First-principles data

HSE06 gives Bi1 H1 In1 K1 (P3m1) a theoretical direct gap E_g,dir of 0.584 eV. BEEF-vdW gives Cu1 Sn4 (P3121) a formation energy of 0.07 eV per atom. SevenNet-0 (machine-learned potential) predicts that Ge2 La1 Pt1 (Cmcm) has a volume per atom of 21.5 Å3/atom. r2SCAN gives Hf1 Mg4 O8 Si1 (P3m1) an E_onset (α = 10 μm⁻¹) of 6.522 eV, a spectral reflectance at 589 nm of 7.713 %, a real part of the complex refractive index at 589 nm of 1.769, an imaginary refractive index (589 nm) of 0.000, a real part of the complex refractive index at 193 nm of 2.171 and an imaginary refractive index (193 nm) of 0.143. PBEsol predicts that Ga1 In1 La6 (P-6m2) (at 1 GPa) has a near-Fermi-level density of states (DOS, window half-width ≈ 0.2 eV) of 1.202 states/eV per atom. r2SCAN gives Br2 Cd1 I4 In1 Rb1 (C2) (+1.5% equibiaxial strain in (001)) a theoretical energy gap of 2.33 eV. r2SCAN+D3(BJ) predicts that Cl6 O1 S1 Ti1 (P-1) (-2% equibiaxial strain in (001)) has an effective mass of electrons of 2.91 m0. PBEsol gives Ag6 La1 Si2 (P4/mmm) (remark: doubtful) a G_Hill of 39.54 GPa, a modulus of elasticity (Hill average) of 105.9 GPa, a C33 of 138.2 GPa, a Poisson's ratio (Hill) of 0.339, a longitudinal wave velocity of the polycrystalline aggregate of 4.344 km/s and a polycrystalline transverse sound velocity of 2.143 km/s.